DFT results

tetragonal perovskite barium titanium oxide, hydrogen interstitial, at the chemical-potential limit giving the lowest formation energy, Δμ(H) = -0.71 eV (elemental reference) by r²SCAN with HSE06 band edges + a hydrogenic model with r²SCAN's band mass (remark: the perfect host is probably unstable at 0 K; a lower state may be missing; not checked against measurements) -> E_f(q = 0, E_F = E_VBM) 1.90 eV
gas-phase reaction Ru(chd)(CO)2 + C6H5OH → RuH(OC6H5)(chd)(CO)2, second reactant: a molecular model of a phenolic hydroxyl; surface modeled: an oxidised carbon mask, or a resist; chd: 1,3-cyclohexadiene by PBE0-D3(BJ)//ωB97X-D3(BJ) (remark: not checked against measurements) -> 298 K activation enthalpy for the singlet channel measured from the separated-reactant asymptote 79.3 kJ/mol